First-principles data

Within r2SCAN meta-GGA, a Zn atom (bonded to 3 O; to 4 O without the defect; 3.88 Å from the defect) at an O vacancy holding one H (charge -1; as H on metal; the missing O was bonded to 4 Zn; nearest metals Zn at 1.9 Å, Zn at 1.9 Å, Zn at 2.0 Å, Zn at 2.5 Å and In at 3.0 Å) in amorphous In-Zn oxide (In:Zn = 1:5) (remark: such values missed their lab check; a learned potential made the glass; it may ionize in a larger cell; metals trap two of the electrons, and in HSE06 such forms are almost never as stable as charge +1) is found to have a ⁶⁷Zn NMR quadrupolar coupling parameter C_Q of -46.1 MHz and a quadrupole asymmetry parameter η of 0.88.
an O vacancy with added F near the interface of orthorhombic HfO2(100) on amorphous SiO2 (0.7 Å into the orthorhombic HfO2 from interface 1) was studied in HSE06 hybrid DFT (remark: one site in one model), where its net spin moment of the cell at charge 0 equals 1 μB, its nearest-neighbour distance of the F atom (F–Hf), q = 0 equals 2.103 Å, its Q(F) from IAO analysis, charge state 0 equals -0.49 e and its Hirshfeld spin population of the most spin-polarized atom, Hf, charge state 0 equals 0.28 μB.